{"formula": "Be-doped GaAs (10^20.58 cm⁻³) grown at 900 °C with an anion share of 0.6", "xc": "Our DFT code (r²SCAN)", "EA − EV [eV]": 0.0202, "log₁₀ solid solubility (cm⁻³)": 20.77}
{"formula": "CuInSe2, doped with 10^18 cm⁻³ Li, grown at 450 °C with anion share 1 and copper share 0.5", "xc": "Our DFT code (r²SCAN)", "EA − EV [eV]": 0.0386}
{"formula": "4H-SiC, doped with 10^20.1 cm⁻³ Al, grown at 2050 °C with anion share 1", "xc": "HSE06 with charged-cell correction", "EA − EV [eV]": 0.213}
{"formula": "Mg-doped Cu₂O (10^20.7 cm⁻³) grown at 850 °C with an anion share of 0.1", "xc": "VASP (PBEsol)", "EA − EV [eV]": 0.145}